With transition-state theory on rev-vdW-DF2//r2SCAN+rVV10, we obtain for the reaction O-H* + HfCl4 → O-HfCl3* + HCl on aminated monoclinic HfO2(001) surface with 3.8 NH2 and 3.8 OH groups per nm² (all in bridging sites) (at a gas pressure of 10 Pa, in a 1.06 nm² simulation cell) (remark: this method missed its lab check on sticking probabilities; the slab has a lower form) a log10 of the net rate per site in s⁻¹ at 150 °C, ignoring competing reactions of 0.9, a log10 of the net rate per site in s⁻¹ at 250 °C, ignoring competing reactions of 3.1, a log10 of the net rate per site in s⁻¹ at 350 °C, ignoring competing reactions of 4.0 and a log10 of the net rate per site in s⁻¹ at 450 °C, ignoring competing reactions of 4.0.